First-principles data

According to GGA-PBEsol, SnGeSi14 (P-42m, tetragonal) (remark: doubtful: the gap is so narrow that the bands may be inverted) has a harmonic mean of the directional hole effective masses of 0.215 m_e.

At the DFT-LDA level, AlB5N6 (Amm2, orthorhombic) (remark: doubtful) shows a harmonic mean of the directional hole effective masses of 1.148 m_e.

At the GGA-PBE level, ZrHfO4 (I-4m2, tetragonal) (remark: doubtful) shows a harmonic mean of the directional hole effective masses of 1.160 m_e.

According to r2SCAN meta-GGA, B3P2N (Cmc21, orthorhombic) has a harmonic mean of the directional hole effective masses of 0.344 m_e.

In the lab, unstrained TiO2 (anatase, I41/amd) shows a hole mass of 0.8 m_e. According to DFT-LDA, titanium dioxide (Pnma, orthorhombic) (+3% biaxial strain in the (001) plane, other dimensions held) (remark: doubtful) has a harmonic mean of the directional hole effective masses of 1.976 m_e.

At the r2SCAN meta-GGA level, Rb2CaH4 (I4/mmm, tetragonal) (-3% biaxial strain in the (110) plane, other dimensions held) shows a harmonic mean of the directional hole effective masses of 1.471 m_e, a strain energy per atom of 6.584 meV/atom and a mean in-plane normal stress in the tension-positive convention of -1.645 GPa.

At the PBE+D3(BJ) level, InGaSe2 (R3m) shows a harmonic mean of the directional hole effective masses of 0.129 m_e, a modulus of rigidity (Hill average) of 17.73 GPa, an E_VRH of 44.30 GPa, an elastic stiffness constant C11 of 76.81 GPa and an elastic stiffness constant C12 of 22.40 GPa.

At the PBE+D3(BJ) level, Mo2SSe2Te (P3m1, trigonal) (+1.5% biaxial strain in the (0001) plane) shows a harmonic mean of the directional hole effective masses of 0.857 m_e, a strain energy per atom of 5.613 meV/atom and a mean in-plane normal stress in the tension-positive convention of 3.061 GPa.

According to RPBE, strontium magnesium niobate (P-3m1, trigonal) (-0.5% uniaxial strain along [11-20]) (remark: doubtful) has a harmonic mean of the directional hole effective masses of 1.293 m_e.

According to r2SCAN meta-GGA, matlockite-type BaFCl (P4/nmm) has a harmonic mean of the directional hole effective masses of 1.605 m_e.

At the GGA-PBEsol level, gold(III) oxide (Fdd2, orthorhombic) (+2.4% uniaxial strain along [001], other dimensions held) shows a harmonic mean of the directional hole effective masses of 2.134 m_e, a strain energy per atom of 1.468 meV/atom and a σ_uniaxial (tensile > 0) of 1.930 GPa.

According to DFT-LDA, buetschliite (K2CaC2O6) (-3% biaxial strain in the (0001) plane) (remark: doubtful) has a harmonic mean of the directional hole effective masses of 1.849 m_e.

At the RPBE level, SiGeO4 (P21, monoclinic) (-3% biaxial strain in the (001) plane) (remark: doubtful) shows a harmonic mean of the directional hole effective masses of 3.402 m_e.

According to r2SCAN+rVV10, ScGeBi3Se7 (P3m1, trigonal) has a harmonic mean of the directional hole effective masses of 0.495 m_e.

At the GGA-PBEsol level, Na2SrCdSb2 (Pmc21, orthorhombic) (remark: doubtful: the gap is so narrow that the bands may be inverted) shows a harmonic mean of the directional hole effective masses of 0.107 m_e.

According to GGA-PBEsol, MgCdZn4O6 (P3m1, trigonal) (+0.5% uniaxial strain along [1-100]) (remark: doubtful: the gap is so narrow that the bands may be inverted) has a harmonic mean of the directional hole effective masses of 0.547 m_e.

According to GGA-PBE, SbTaO4 (Cmmm) has a harmonic mean of the directional hole effective masses of 1.449 m_e.

According to GGA-PBEsol, Li2TaNbO6 (R3, rhombohedral) has a harmonic mean of the directional hole effective masses of 2.075 m_e.

At the LAK level, Sr2HfZrO6 (Fm-3m, cubic) (at 3 GPa) (remark: doubtful) shows a harmonic mean of the directional hole effective masses of 1.275 m_e.

According to GGA-PBEsol, Zn2SnHfO6 (R3, rhombohedral) (remark: doubtful) has a harmonic mean of the directional hole effective masses of 4.591 m_e.

At the GGA-PBE level, NaBiSSe (I41md, tetragonal) (-1% biaxial strain in the (110) plane) shows a harmonic mean of the directional hole effective masses of 0.148 m_e, a strain energy per atom of 1.182 meV/atom and a mean in-plane normal stress in the tension-positive convention of -0.667 GPa.

According to rVV10, Sn5Ge3O8 (Imm2) (+2.25% biaxial strain in the (001) plane) (remark: doubtful) has a harmonic mean of the directional hole effective masses of 1.497 m_e.

At the DFT-LDA level, lithium bismuthate (C2/c, monoclinic) (remark: doubtful) shows a harmonic mean of the directional hole effective masses of 2.888 m_e.

According to r2SCAN meta-GGA, Al6PN5 (P31m, trigonal) (remark: doubtful) has a harmonic mean of the directional hole effective masses of 0.838 m_e.